First-principles data

formula	space group	case	method	result	measured
InGaAs2	P3m1	+0.75% biaxial strain in the (11-20) plane	HSE	calculated energy gap 0.3 eV	unstrained Ga0.5In0.5As (alloy, F-43m): band gap = 0.75 eV
CdCoSeTe	Cm, no. 8	cell parameters taken from CdMnSeTe	GGA-PBE	electronic DOS in a window of about ±0.4 eV centered on the Fermi energy 0.495 states/eV per atom; highest spin magnetic moment among all atomic sites 2.042 μB	-